DD-PBE0 on HSE06 geometries gives thallium on a lattice site in diamond cubic Si (q = 0, S = 1/2, approximately C_3v symmetry) (remark: probably depends on the cell's size) a sum of Si atomic spin populations of 0.92 electrons and a sum of Tl atomic spin populations of 0.08 electrons.